Simulation summary

Q: What does DFT-PBEsol give for a single molybdenum adatom supported on monolayer PtSe2 in the 1T phase (adsorbed without reacting with the surface) (remark: the same calculation in r2SCAN+rVV10 missed its lab check; rests on an intact structure that is metastable against reacting with the surface; the program warned about an electronic state)?
A: The binding energy relative to the free atom (positive = bound) is 2.51 eV.

Q: What does PBEsol on rescaled r2SCAN geometries give for an unsupported 0.63-nm-thick nanosheet with (110) faces, made of ruthenium aluminide (RuAl) in Pm-3m (3-atomic-layer slab, ordered N adsorption on the top side at a coverage of 7.9 × 10¹⁴ atoms/cm², conduction along [001] at 300 K) (remark: not checked against measurements)?
A: The Sharvin conductance per unit width with EF shifted by -0.2 eV is 8.53 G₀/nm, the Sharvin conductance per unit width with EF shifted by -0.1 eV is 8.74 G₀/nm, the Sharvin conductance per unit width with EF shifted by +0.1 eV is 5.23 G₀/nm and the Sharvin conductance per unit width with EF shifted by +0.2 eV is 5.71 G₀/nm.

Task: estimate the rev-vdW-DF2 on r2SCAN+rVV10 geometries result for one triplet O2 molecule in SiBCN glass (H atomic fraction 8%, model stoichiometry Si28B24N54C8H10) (at the diffusion bottleneck of one supercell, ring containing 7 Si, 4 B and 11 N, centred 1.86 Å from the nearest atom of the undistorted network, closest approach O···H 2.14 Å) (remark: not checked against measurements; the glass is a bond-switching model; the search can miss sites where the gas takes an electron or reacts; for the intact gas, which may also react with the glass; counted from a lower form of the glass).
Answer: percolation barrier for diffusion through the glass, measured from the deepest site 1.18 eV

Q: What does transition-state theory on rev-vdW-DF2//r2SCAN+rVV10 give for bis(tert-butylimido)bis(dimethylamido)molybdenum adsorbed on a full inhibitor layer of bis(dimethylamino)dimethylsilane (bound by SiMe2(NMe2)2 + H* → SiC4H12N* + C2H7N; 2.1 per nm²), less one molecule per cell, on amorphous SiO2 surface bearing 4.1 OH groups per nm² (slab cell with a surface area of 1.45 nm²) (remark: not checked against measurements; one patch of a glass that a learned potential made; the reference layer relaxed to a lower form; the slab has a lower form; with estimated vibrations)?
A: The Arrhenius activation energy of molecular desorption at 250 °C is 0.70 eV, the log10(k_des/s⁻¹) for molecular desorption at 150 °C is 11.3 and the log10(k_des/s⁻¹) for molecular desorption at 250 °C is 12.9.

Q: What does r2SCAN+rVV10 give for the reaction Cl(g) → Cl(surface) on initially bare Al(110), after adsorbing 1.1 Cl per nm² (0.90 nm² cell) (remark: this method missed its lab check)?
A: The mean reaction energy between zero coverage and this coverage is -3.88 eV.

Task: estimate the r2SCAN+rVV10 result for H2O on AlN(10-10) with every top Al capped by one OH and every top N capped by one H (molecular adsorption, coverage 1.08 nm⁻²) (remark: the surface is metastable, as it has a lower form).
Answer: minimum H···O distance of the O–H···O hydrogen bonds donated by the adsorbate 1.72 angstrom and largest O-H bond length change upon adsorption 0.027 angstrom

Task: estimate the ωB97M-V/C-PCM//B3LYP-D4 result for Ge–Ge bond oxidation in GeH2(GeH3)-GeH3 (a germanium cluster model) by H2O2 in aqueous solution (one-step oxidation pathway at c_etchant = 1 M, model with 3 additional explicit H₂O) (remark: this method missed its lab check; the change with temperature is unreliable; B3LYP-D4 and ωB97M-V disagree, so the saddle may be misplaced; probably too high, as this functional overestimates saddles with a long O-O bond; ωB97M-V's barriers for Ge and SiGe are far above those from measured etch rates).
Answer: log10 k (Eyring, per bond, k in s⁻¹, 80 °C, 1 M etchant) -15.1

Q: What does RPBE//rev-vdW-DF2 give for the reaction Al(C2H5)(EtCp)* → Al(C2H5)* + (EtCp)* on Al/Ir-terminated IrAl(110) (remark: this method puts whole depositions too far uphill)?
A: The reaction energy with each species adsorbed separately is -0.26 eV.

Q: What does r2SCAN+rVV10 give for one Cl2 molecule in organosilicate glass (SiCOH) with two methyl groups to three Si (modelled as Si27C18O45H54) (at one cell's bottleneck, centred 1.81 Å from the nearest atom of the undisturbed glass, closest contact Cl to H 2.61 Å, at the transition state) (remark: the glass is a bond-switching model; for the intact gas, which may also react with the glass; a lower path may be missing; the top is approximate, as no saddle converged)?
A: The net molecular charge (Bader) is 0.01 e, the guest molecule bond length is 1.973 angstrom, the max. atomic displ. (host atoms) is 2.14 angstrom and the strain energy of the glass network is 0.75 eV.

Q: What does rev-vdW-DF2 give for solid Al(C2H6Se)Cl3 (C2H6Se has SMILES C[Se]C) (molecular crystal, space group Pbcm, 4 formula units per primitive cell) (remark: this method missed its lab check on differences between like compounds; probably too high, as the crystal has no thermal expansion or disorder)?
A: The sublimation entropy ΔS_sub at 298 K and 1 bar is 206 J/(mol K).

Q: What does LAK give for CuS2 in Pnnm (r2SCAN structure, axes c < a < b)?
A: The average carrier speed at the Fermi level is 5.97 ×10⁵ m/s.

Q: What does PBE0-D3(BJ)/SMD//B3LYP-D4 give for Ge-H hydrolysis of GeH(GeH3)2-H by H2O (Ge cluster model, aqueous) (in neat water with 4 additional explicit waters, direct route without adduct formation) (remark: this method missed its lab check; ωB97M-V's barriers for Ge and SiGe are far above those from measured etch rates)?
A: The ΔG‡ at 25 °C (maximum rise in G from the reactants or any prior minimum) is 178.1 kJ/mol and the log₁₀(k_TST/s⁻¹) per bond (pure H₂O, 25 °C) is -18.4.

Q: What does r2SCAN with semicore states give for an O atom (bonded to 2 Ga and 1 Zn at 1.83 to 2.06 Å) in amorphous InGaZnO4 of low density (5.24 g/cm³) (defect-free, quenched sample 4) (remark: such values missed their lab check; a learned potential made the glass)?
A: The ¹⁷O quadrupole coupling C_Q (eQV_zz/h) is 4.43 MHz.

Q: What does DFT-PBEsol give for S at the Σ9 (114)[1-10] symmetric tilt grain boundary in bcc Mo (1.19 solute atoms per nm²) (remark: the same calculation in r2SCAN missed its lab check)?
A: The impurity segregation energy at its preferred segregation site, relative to its preferred site in bulk molybdenum (negative if bound) is -2.54 eV.

Q: What does PBE0-D3(BJ)//ωB97X-D3(BJ) give for the gas-phase electron-impact dissociative ionization SnCl2I + e⁻ → Cl⁺ + SnClI + 2e⁻ (remark: not checked against measurements)?
A: The Eth (thermochemical, 0 K) is 15.03 eV.

Q: What does transition-state theory on HSE06-D3(BJ)//r2SCAN+rVV10 give for the reaction GaH(g) + H* → GaH2* (insertion in a surface bond) at a surface In atom on H-covered (0001) surface of InN (θ(H) = 3/4, in-plane cell area 1.30 nm²) (remark: not checked against measurements)?
A: The log₁₀ of the first-order rate constant for reaction from the adsorbed state, in s⁻¹, at 400 °C is 4.7, the log₁₀ of the first-order rate constant for reaction from the adsorbed state, in s⁻¹, at 550 °C is 6.1 and the log₁₀ of the first-order rate constant for reaction from the adsorbed state, in s⁻¹, at 700 °C is 7.2.